{"formula": "HfZrO4", "sg": "Pc", "case": "nearest-neighbor N(O)–V(O) pair, polar orthorhombic phase, Hf and Zr in alternate (001) planes, charge 0, spin 1/2, on the O site with 1 Hf and 2 Zr at a mean 2.11 Å and the O site with 2 Hf and 2 Zr at a mean 2.19 Å, about C1 symmetry, nucleus: Zr with 5 O at 2.04 to 2.26 Å and 1 N at 2.07 Å, 3.93 Å from the atom with the most spin", "xc": "HSE", "remark": "the isotropic part is numerically unsure by about 3 MHz; the isotropic part lacks core polarization", "a_iso(⁹¹Zr) [MHz]": -15.3}
{"formula": "monoclinic ZrO2", "sg": "P21/c", "case": "interstitial F next to interstitial H, charge -1, spin 1/2, about C1 symmetry, nucleus: Zr with 7 O at 2.06 to 2.23 Å, 3.42 Å from the atom with the most spin", "xc": "r2SCAN on HSE06 geometries", "remark": "hardly checked against measurements for such a metal; this charge is never the stable one; much of the isotropic part may be the PAW potential's error; the isotropic part is numerically unsure by about 3 MHz; the orbital term is left out, and may be large; the isotropic part lacks core polarization; in a test radical the isotropic part was over 25% off the all-electron value", "a_iso(⁹¹Zr) [MHz]": -2.03}